Computed values

Formula & System & Method & Remark & Result \\
\hline
hydroxylated hexagonal La2O3(0001), with 10.0 OH per nm² & O atom (bonded to H and C, and to La of the surface; donating an H bond to O) of intact adsorbed acetylacetone (enol), coverage 0.83 per nm² & HSE06 ΔSCF on r²SCAN+rVV10 geometries & not checked against measurements; one of several forms of this termination; the surface is metastable, as it has a lower form; at best metastable, as a reacted form is lower; a bond of the surface opens; a little less sure, as it converged slowly & core-level O 1s binding-energy shift (relative to O bonded to H and C in gaseous Hacac) -3.04 eV \\
orthorhombic Hf0.5Zr0.5O2(100) on amorphous SiO2 & O atom (bonded to 2 Zr at 2.08 to 2.41 Å and 2 Hf at 2.16 to 2.30 Å; 2.3 Å from the defect's centre; 5.2 Å into the orthorhombic Hf0.5Zr0.5O2 from the interface) at an O vacancy (charge +2; 4.5 Å into the orthorhombic Hf0.5Zr0.5O2 from the interface) in a stack & HSE06 ΔSCF & atoms' shifts narrowly missed their lab check; one small model of the interface; the alloy is an ordered stand-in; includes a wider rearrangement of the stack & core-level O 1s binding-energy shift (relative to the mean line inside the orthorhombic Hf0.5Zr0.5O2 without the defect) 0.88 eV \\
bare W(110) & O atom (in CO; bonded to C, and to W of the surface) of the adsorbed product of the step Ni(CO)4 → Ni(CO)3* + CO*, coverage 0.88 per nm² & PBEsol ΔSCF on r²SCAN+rVV10 geometries & not checked against measurements; the product may have lower forms & core-level O 1s binding-energy shift (relative to O bonded to C in gaseous Ni(CO)4, after adding the adsorbate-free surface's work function) -4.23 eV \\
Al2O3/Al0.25Ga0.75N(0001) interface & O atom (bonded to 3 Al at 1.82 to 1.85 Å; 1.5 Å from the defect's centre; 3.7 Å into the amorphous Al2O3 from the interface at the Ga face (0001) of Al0.25Ga0.75N) at an O vacancy (charge +2; 2.7 Å into the amorphous Al2O3 from the interface at the Ga face (0001) of Al0.25Ga0.75N) in a stack & PBEsol ΔSCF on HSE06 geometries & atoms' shifts narrowly missed their lab check; one small model of the interface; the glass has partly ordered & core-level O 1s binding-energy shift (relative to the same atom without the defect) 2.54 eV; initial-state part of the O 1s shift (relative to the same atom without the defect) 2.50 eV; final-state (screening) part of the O 1s shift (relative to the same atom without the defect) 0.04 eV \\